Formula, Symmetry, System, Theory, Remark, Result
monoclinic ZrO2, -, "Sn_Zr, charge +1, spin 1/2, about C1 symmetry, nucleus: O with 3 Zr at 2.05 to 2.22 Å, 2.65 Å from the atom with the most spin", PBEsol on HSE06 geometries, -, ¹⁷O A_iso -8.09 MHz; ¹⁷O anisotropic HFCC A_aniso (A∥ = A_iso + 2A_aniso) -16.4 MHz; ¹⁷O quadrupole coupling constant -1.81 MHz; local spin population from Voronoi analysis 0.107 electrons
gaseous Nb(OH)⁻, -, anion of: hydroxoniobium, ωB97M-V//ωB97X-D3(BJ), -, 2S+1 (ground state) 4
amorphous Ga-Zn oxide (Ga:Zn = 1:2), -, "Zn atom (neighbours O at 1.89, 1.96 and 2.03 Å; nearest metal Zn at 2.86 Å; 1.92 Å from the defect) at an O vacancy (charge +1; the missing O was bonded to 1 Ga and 3 Zn; nearest metals Zn at 1.6 Å, Zn at 1.9 Å, Zn at 2.2 Å, Ga at 3.2 Å and Zn at 3.2 Å)", LAK on r2SCAN geometries, not checked against measurements; a learned potential made the glass; the isotropic part lacks core polarization; this form is never the stable one in HSE06, A_iso(⁶⁷Zn) 140 MHz; principal value of A(⁶⁷Zn) with the smallest magnitude 129 MHz; intermediate-magnitude ⁶⁷Zn A-tensor principal component 133 MHz; principal ⁶⁷Zn HFCC (largest in magnitude) 157 MHz
Si in place of one Ta atom 4.0 Å below the Al-terminated Al3Ta(110) surface, -, Si relaxes off the site, r2SCAN+rVV10 on rescaled rev-vdW-DF2 geometries, the same calculation in rev-vdW-DF2 missed its lab check on pure metals, Si-for-Ta substitution energy vs. solid silicon and tantalum 2.76 eV
amorphous TiO2 with 4.1 OH per nm², -, "reaction O-H* + Ru(EtCp)(dmpd) → O-Ru(dmpd)* + EtCpH (Ru(EtCp)(dmpd) = (2,4-dimethylpentadienyl)(ethylcyclopentadienyl)ruthenium), 1.46 nm² cell", r2SCAN+rVV10, not checked against measurements; one patch of a glass that a learned potential made, "reaction energy before product desorption, relative to the separated reactants -0.57 eV; overall energy change of reaction from isolated reactants to isolated products 1.09 eV; product desorption energy 1.66 eV"
diamond cubic Si, Fd-3m, "Sc on Si's site, charge +1, Sc relaxed off the site", r2SCAN, "rough, as its electronic state depends on the k-points", Sc displacement from the ideal lattice site 0.68 Å
amorphous Ga-Zn oxide (Ga:Zn = 1:5), -, "Zn atom (bonded to 5 O; 3.25 Å from the defect) at interstitial H (charge +1; as a hydroxyl; nearest metals Zn at 2.4 Å, Zn at 2.4 Å, Zn at 2.6 Å, Zn at 2.8 Å and Zn at 2.8 Å)", LAK on r2SCAN geometries, such values missed their lab check; a learned potential made the glass; includes a lasting rearrangement of the glass, ⁶⁷Zn NMR quadrupolar coupling parameter C_Q -17.6 MHz
a Si vacancy near the interface of pseudomorphic Si0.75Ge0.25 on Si(001), -, "3.4 Å into the Si from interface 1, at a site bonded to 4 Si", HSE06, one site in one model; a nearby site is lower; a lower state of another sort isn't counted; this method missed its lab check, effective correlation energy U_eff at charge state +1 0.06 eV; effective correlation energy U_eff at charge state 0 0.57 eV; effective correlation energy U_eff at charge state -1 0.14 eV
2×1 reconstruction of the clean Ge(001) surface, -, "reaction SiH3CH3(g) → SiH2CH3* + H* (dissociative adsorption) at the two atoms of one dimer (bare Ge and bare Ge), 2.56 nm² surface cell", HSE06-D3(BJ)//r2SCAN+rVV10, r2SCAN+rVV10 missed its lab check on barriers, "Ea (relative to the adsorbed state) 0.72 eV; ETS relative to separated reactants 0.08 eV; ΔE‡_rev 1.77 eV; overall activation energy, largest rise from any state to a later one 0.72 eV"
gas-phase EI fragmentation SnClI3 + e⁻ → [SnI3]⁺ + Cl + 2e⁻, -, -, CCSD(T)//ωB97X-D3(BJ), not checked against measurements, minimum energy thermochemically required for the reaction at 0 K 11.04 eV
gas-phase ion-pair formation e⁻ + HiPr-fmd → CH3CHNCHNHCH(CH3)2⁺ + CH3⁻ + e⁻, -, "parent molecule: N,N'-diisopropylformamidine", B2GP-PLYP-D3(BJ)//ωB97X-D3(BJ), not checked against measurements, minimum energy thermochemically required for the reaction at 0 K 8.69 eV
O vacancy with 2 added F atoms near the amorphous SiO2/amorphous InGaZnO4 interface, -, "depth in a-SiO2 = 0.3 Å, relative to interface 1", HISS, one site in one model; shallow levels aren't counted, stable charge state at the a-InGaZnO4 VBM 2 e; most stable charge state when EF lies at the CBM of a-InGaZnO4 0.00 e
c-BN, -, "Si_B, Δμi = 0 for all elements, relative to the elemental phases", HSE06, not checked against measurements, defect formation energy E^f for a mid-gap Fermi level 2.89 eV; favoured charge state with the Fermi energy at the middle of the band gap 1 e; charge-state +1 formation energy (EF at the VB maximum) -0.01 eV
"freestanding Hf0.5Zr0.5O2 membrane with (010) faces and 6 cation layers, derived from the monoclinic P21/c polymorph", -, "Hf/Zr/Hf/Zr plane sequence, 1 O replaced per side per 27 Å² cell, with 2 Cl for every O removed", PBEsol on r2SCAN+rVV10 geometries, not checked against measurements, "specific surface energy (mean of both faces, relative to the crystal and free HCl and H2O at 0 K) 1.04 J m⁻²; energy with respect to the bulk monoclinic (P21/c) phase and isolated HCl and H2O molecules at 0 K 288.5 meV per cation; total-energy change per oxygen atom of the bare film replaced by 2 Cl, with uptake of HCl and release of H2O (exothermic if negative) -0.583 eV; abs. face-to-face vacuum-level offset 0.33 eV"
amorphous ternary oxide containing indium and gallium in a mole ratio of 1 to 5, -, "O atom (bonded to 3 Ga; 2.64 Å from the defect) at interstitial H (charge -1; as H on metal; nearest metals Ga at 1.6 Å, Ga at 2.0 Å, Ga at 2.4 Å, In at 3.1 Å and Ga at 3.2 Å)", LAK on r2SCAN geometries, such values missed their lab check; a learned potential made the glass; usually not the lowest form at this charge, ¹⁷O QCC (C_Q) 4.39 MHz
gaseous Si(NH2)(OMe)2, -, name: amidodimethoxosilicon, ωB97M-V without VV10//ωB97X-D3(BJ), not checked against measurements, isotropic static electronic polarizability 10.9 Å³
"Si-doped layered hexagonal AlN with charge-compensating cation vacancies (Si on 18.8%, vacancies on 6.25% of cation sites), layers held flat", -, "fully relaxed, single Al36Si9N48 SQS", r2SCAN+rVV10, -, effective coordination number around Al 4.5; average bond length of Al 1.926 Å; effective coordination number around Si 4.0; average bond length of Si 1.791 Å; effective coordination number around N 4.1; average bond length of N 1.892 Å
wurtzite GaN with 25% Sr and 25% Hf on the cation sublattice, -, "fully relaxed, single Ga24Sr12Hf12N48 SQS", PBEsol, not checked against measurements, thickness-mode electromechanical coupling coefficient kt² 10.8 %
H-covered Si(001)-2×1 with unrebonded SB steps, -, "reaction Cl(g) + H* → HCl(g) (abstraction by a radical) at a surface Si atom at a step's edge, 4.73 nm² surface cell", transition-state theory on rev-vdW-DF2//r2SCAN+rVV10, r2SCAN+rVV10 missed its lab check on barriers; a barrierless path may exist; an electron probably moves on adsorption; other bonds change too; the surface has already gained unpaired spins, "log10 k (s⁻¹) for barrier crossing from the adsorbed state, 400 °C 7.9; log10 k (s⁻¹) for barrier crossing from the adsorbed state, 600 °C 9.4; log10 k (s⁻¹) for barrier crossing from the adsorbed state, 800 °C 10.3; log10 k (s⁻¹) for barrier crossing from the adsorbed state, 1000 °C 10.9"
bare W(110), -, "C atom (in C8H13Pt; bonded to 3 H and Pt) of reacted Pt(MeCp)Me3 (split into C8H13Pt (on W) and CH3 (on W)), coverage 0.88 per nm²", r2SCAN ΔSCF on r2SCAN+rVV10 geometries, "its lab check passed, but had no case like this; other products may be lower", "C 1s binding energy (referenced to the Fermi level, calibrated to one measured line) 283.24 eV"
"beryllium-doped ZrO2 in the polar Pca2_1 phase, Be on 3.12% of cation sites with compensating V_O on 1.56% of O sites", -, "(001) film, 0% epitaxial strain, one Zr31BeO63 SQS supercell", PBEsol, not checked against measurements, "direction-averaged clamped-strain static permittivity 27.3; out-of-plane static relative permittivity of the film, strain-clamped 30.5; mean electronic dielectric constant 5.41; ε11^S (static, a = long axis) 22.7; low-frequency dielectric constant along [010], clamped cell 28.8; ε33^S (static, polar axis c) 30.5"
Rh, Fm-3m, W_Rh, PBEsol + defect scattering theory, -, residual resistivity per atomic percent in the dilute limit 2.11 μΩ cm per at.%
InGaZnO4 in a low-density amorphous state at 5.24 g/cm³, -, "O atom (bonded to 2 Ga and 1 Zn; 3.65 Å from the defect) at an O vacancy holding two H (charge +2; as one H on metal and a hydroxyl; the missing O was bonded to 2 Ga and 1 Zn; nearest metals Ga at 1.7 Å, Ga at 1.9 Å, In at 4.0 Å, Ga at 4.0 Å and Zn at 4.2 Å)", LAK on r2SCAN geometries, "such values missed their lab check; a learned potential made the glass; the sign means little, as η is near 1", ¹⁷O QCC (C_Q) -3.99 MHz
Y2Al3Si2, C2/m, "r2SCAN structure, axes b < c < a", PBEsol, -, average Fermi velocity 6.88 ×10⁵ m/s